SevenNet-l3i5 (machine-learned potential) gives a neutral Br vacancy defect in vacancy-ordered double perovskite Cs₂PtBr₆ in Fm-3m (36-atom cell, from the pure elements) an E_form of 1.0 eV.
PET-OMat-S (machine-learned potential) gives a neutral Y vacancy defect in Y₂Zr₂O₇ pyrochlore (44-atom cell, from the pure elements) an E_form of 13.2 eV.
SevenNet-l3i5 (machine-learned potential) gives a neutral Kr interstitial in ZrO₂ in Ccce (under +2% of biaxial strain in the (110) plane, 24-atom cell, Zr-rich) an E_form of 9.1 eV.
PBEsol gives a neutral Pt interstitial in KPt2S3 in R-3m (24-atom cell, from the pure elements) an E_form of 0.9 eV.
LDA gives a neutral Al vacancy (site 2 of 2) in Ga2AlAs3 in Pm (24-atom cell, from the pure elements) (remark: doubtful: it includes the strain energy of another functional's geometry) an E_form of 3.9 eV.
PBEsol gives a neutral Hg-on-S antisite in CdHgSSe in R3m (28-atom cell, from the pure elements) an E_form of 3.0 eV.
rev-vdW-DF2 predicts that a neutral Al vacancy defect (site 2 of 3) in ScAl₅N₆ in R3 (24-atom cell, from the pure elements) (remark: doubtful: it includes the strain energy of another functional's geometry) has an E_form of 9.3 eV.
MACE-MPA-0 (machine-learned potential) predicts that a neutral Cl vacancy defect (4-fold site) in Cs₂AgInBr₃Cl₃ in Fmm2 (30-atom cell, from the pure elements) has an E_form of 1.8 eV.
LDA gives a neutral Ge vacancy defect (site 2 of 3) in Si₂CGe in P3m1 (36-atom cell, from the pure elements) (remark: doubtful: it includes the strain energy of another functional's geometry) an E_form of -1.7 eV.
PET-OMat-S (machine-learned potential) predicts that a neutral Ta vacancy defect in TaNbC₂ in P3m1 (36-atom cell, from the pure elements) has an E_form of 4.4 eV.
r2SCAN gives a neutral K vacancy defect in K₂RuMoO₆ in P4/mmm (30-atom cell, from the pure elements) an E_form of 3.5 eV.
PBEsol gives a neutral Sb vacancy in a sheet of SbP (under +4.5% of biaxial strain in its plane, 32-atom cell, Sb-rich) an E_form of 0.9 eV.
SCAN gives a neutral H interstitial in GeSi2N4 in Cc (28-atom cell, from the pure elements) (remark: doubtful: it includes the strain energy of another functional's geometry) an E_form of 3.0 eV.
LDA gives a neutral Al vacancy defect (site 1 of 2) in Ga₂AlN₃ in P3m1 (36-atom cell, from the pure elements) (remark: doubtful: it includes the strain energy of another functional's geometry) an E_form of 9.6 eV.
SevenNet-0+D3(BJ) (machine-learned potential) gives a neutral As vacancy defect in Ga₃AsN₂ in Cmc2₁ (36-atom cell, from the pure elements) an E_form of 1.5 eV.
PET-OMAD-S (machine-learned potential) gives a neutral Ta vacancy defect in TaNbN in P3m1 (27-atom cell, from the pure elements) an E_form of 2.5 eV.
PET-OMAD-S (machine-learned potential) gives a neutral Ga vacancy defect in Li₃Ga₂ in R-3m (35-atom cell, Ga-rich) an E_form of 1.2 eV.
PET-MAD-S 1.6 (machine-learned potential) predicts that a neutral K self-interstitial in K₂Ag₂SeTe in P4mm (24-atom cell, from the pure elements) has an E_form of 0.7 eV.
PBEsol gives neutral antisite Nb on the Cu sublattice in Nb₂CuAl in Pmmm (32-atom cell, from the pure elements) an E_form of 0.3 eV.
LDA predicts that a neutral Cd vacancy (next to 2 S and 2 Se) in Cd3SSeTe in Imm2 (30-atom cell, from the pure elements) (remark: doubtful: it includes the strain energy of another functional's geometry) has an E_form of 3.5 eV.
PBEsol predicts that neutral antisite Nb on the Ta sublattice in TaNbO₅ in Pmc2₁ (28-atom cell, from the pure elements) (remark: doubtful: it includes the strain energy of another functional's geometry) has an E_form of 0.6 eV.
revPBE predicts that neutral antisite Ga on the Al sublattice (site 3 of 3) in Ga₂Al₅As₇ in P1 (28-atom cell, from the pure elements) (remark: doubtful: it includes the strain energy of another functional's geometry) has an E_form of 0.3 eV.
MS2 predicts that a neutral N vacancy defect (next to 3 Ge) in Ge₃Si₃N₈ in R3 (28-atom cell, from the pure elements) (remark: doubtful: it includes the strain energy of another functional's geometry) has an E_form of 2.5 eV.
PBE+D3(BJ) gives a neutral Zn vacancy defect in MgZnO₂ in P3m1 (36-atom cell, from the pure elements) (remark: doubtful: it includes the strain energy of another functional's geometry) an E_form of 6.2 eV.